First-principles data

HSE06 gives C on N's site next to interstitial O in beta-Si3N4 (P63/m) (charge 0, spin 1/2, on the N site with 3 Si at a mean 1.74 Å, about Cs symmetry, nucleus: N with 3 Si at 1.72 to 1.75 Å, 2.61 Å from the atom with the most spin, mean of 2 alike) a ¹⁴N HFC principal value A_ii (lowest in magnitude) of 0.04 MHz, an intermediate-magnitude principal value of the ¹⁴N hyperfine tensor of -1.10 MHz, a principal ¹⁴N hyperfine coupling constant of largest magnitude of -1.40 MHz and a core contribution to A_iso(¹⁴N) of -0.30 MHz.
HSE06 predicts that a Ga antisite on the N site in GaN (charge -1, spin 1/2, about Cs symmetry, nucleus: N with 4 Ga at 1.92 to 1.96 Å, 3.28 Å from the atom with the most spin, mean of 4 alike) has a ¹⁴N HFC principal value A_ii (lowest in magnitude) of 14.4 MHz, an intermediate-magnitude principal value of the ¹⁴N hyperfine tensor of 14.4 MHz, a principal ¹⁴N hyperfine coupling constant of largest magnitude of 22.2 MHz and a core contribution to A_iso(¹⁴N) of -2.34 MHz.